Calculated properties

Sb2Se2Te [R-3m], 2D form, 1-layer slab by LDA → valence band maximum below the vacuum level 5.69 eV
InS [P6_3/mmc], 2D form, 2-layer stack by HSE06@PBE → valence band maximum below the vacuum level 6.59 eV
(11-20) ScGaN2 surface [P3m1], d_slab = 6.7 Å by HSE → valence band maximum below the vacuum level 5.06 eV
Sb2S2BrI [Pmn21], sheet, 2 layers by r²SCAN+rVV10 → valence band maximum below the vacuum level 5.88 eV
(11-20) GaAl4PAs4 surface [R3m], d_slab = 8.0 Å by r²SCAN → valence band maximum below the vacuum level 5.62 eV
(010) SiSn surface [Imm2], H-terminated 11.1 Å slab by GGA-PBE → valence band maximum below the vacuum level 4.63 eV
(010) Ge3Sn surface [P2_1/m], H-terminated 6.2 Å slab by vdW-DF2 → valence band maximum below the vacuum level 5.28 eV
SrCaTe2 [P4/mmm], (110) surface, 9.7 Å film by LAK → valence band maximum below the vacuum level 4.79 eV